[r2SCAN + transition-state theory] H_i in a-In-Ga-Zn-O (In:Ga:Zn = 1:1:4), per-site values, averaged (remark: a learned potential made the glass; not checked against measurements): log10 of the lowest-barrier hop's rate per second (charge +1, the proton moves to another O, at 100 °C) = 6.2, log10 of the lowest-barrier hop's rate per second (charge +1, the proton moves to another O, at 250 °C) = 8.2, log10 of the lowest-barrier hop's rate per second (charge +1, the proton moves to another O, at 400 °C) = 9.3
[DD-PBE0 + transition-state theory with r2SCAN prefactors] interstitial molecular H2 in amorphous In-Ga-Zn-O with In:Ga:Zn of 3:1:2, void-adjacent site average (remark: a learned potential made the glass; not checked against measurements): log10 of the lowest-barrier hop's rate per second (charge 0, from H2 to one H on metal and a hydroxyl, at 100 °C) = 4.9, log10 of the lowest-barrier hop's rate per second (charge 0, from H2 to one H on metal and a hydroxyl, at 250 °C) = 6.9, log10 of the lowest-barrier hop's rate per second (charge 0, from H2 to one H on metal and a hydroxyl, at 400 °C) = 7.9